{"compound": "monoclinic Bi4SOSe2Cl4", "space_group": "Cm, no. 8", "system": "[001] axis strained uniaxially by +4.5%", "method": "r2SCAN+D3(BJ)", "volume per atom [Å^3/atom]": 27.7}